Computed values

Task: estimate the HISS result for the O_N substitutional at a three-Ga-backed N dangling-bond site near a Si3N4/polar-face Al0.25Ga0.75N interface (depth 1.0 Å in the Al0.25Ga0.75N, N-polar (000-1) face against Si3N4, interface 2) (remark: one site in one model; shallow levels aren't counted).
Answer: stable charge state across the Al0.25Ga0.75N band gap 0.00 e